The band of the C-C stretch of CH bonded to two C and Ru (the higher in wavenumber of 2 such; 2 modes per cell) at the reacting site after the step Si-H* + RuCp2 → Si-Ru(C5H5)* + CpH on Si(100)-(2×1), with one H on each dimer atom (1.2 nm² cell) was studied in r2SCAN+rVV10 (remark: the product may have lower forms), where its intensity-weighted band center in the harmonic approximation equals 1369 cm-1 and its harmonic band position after H → D exchange equals 1339 cm-1.

The band of the scissor of CH2 bonded to C and N (mixed with the antisymmetric deformation of CH3 bonded to N; the higher in wavenumber of 2 such; one mode per cell) at the reacting site before the step O-H* + O-Hf(NEtMe)3* → (O)2Hf(NEtMe)2* + HNEtMe (earlier: Hf(NEtMe)4 binds at O-H and loses NEtMe as HNEtMe) on amorphous SiO2 surface model (OH coverage = 4.1 nm⁻²) (cell covering 1.5 square nanometres) was studied in DFT (PBEsol) (remark: such values missed their lab check in r2SCAN+rVV10; one small patch, and a learned potential made the glass), where its harmonic normal-mode frequency equals 1441 cm-1.